DFT results

According to one-shot HSE06 on r2SCAN+rVV10 orbitals and geometries, a freestanding HfO$_{2}$ membrane with ($\bar{1}$01) faces and 8 cation layers, derived from the monoclinic P21/c polymorph (-1.5% in-plane biaxial strain, unpassivated) (remark: this method missed its lab check; the k-mesh can miss a band edge) has an IP (bulk VBM, average of both sides) of 7.62 eV.